DFT results

compound	case	theory	atomic spin population (Voronoi partitioning) [electrons]
theta-Al<sub>2</sub>O<sub>3</sub>	Hf-Mg pair (Hf<sub>Al</sub>–Mg<sub>Al</sub>), charge -1, spin 1/2, on the Al site with 6 O at a mean 1.93 Å and the Al site with 6 O at a mean 1.93 Å, about C1 symmetry, nucleus: Al with 6 O at 1.82 to 1.94 Å, 3.04 Å from the atom with the most spin	r2SCAN on HSE06 geometries	0.011